Calculated properties

Pt(CH₃)₂(cod) + Si₂Cl₆ → Pt(SiCl₃)(CH₃)(cod) + SiCl₃CH₃ in the gas phase (cod = 1,5-cyclooctadiene) (cod: 1,5-cyclooctadiene) was studied in ωB97X-D3(BJ), where its new Pt–Si bond length in the first product equals 2.28 Å, its MBO(Pt–Si) for the new bond in the first product equals 0.94, its Pt Hirshfeld charge (first product) equals 0.26 e, its distance between the newly bonded Si and C atoms in the second product equals 1.84 Å, its Mayer bond order of the second product's new silicon–carbon bond equals 1.18 and its Hirshfeld charge of the silicon atom in the second product equals 0.36 e.